{"formula": "clean Cu(110) surface after addition of 8.4 Cl/nm²", "case": "recoil ejection of Cl from the surface, momentum imparted along the outward normal to Cl lying 0.41 Å below the uppermost atom and held to the surface by 3 Cl-Cu bonds, 0.72 nm² surface cell at 0 K", "xc": "r2SCAN molecular dynamics", "remark": "not checked against measurements", "estimated asymptotic outward kinetic energy of Cl for an initial recoil energy of 3.584 eV [eV]": 0.13, "estimated asymptotic outward kinetic energy of Cl for an initial recoil energy of 4.734 eV [eV]": 1.37}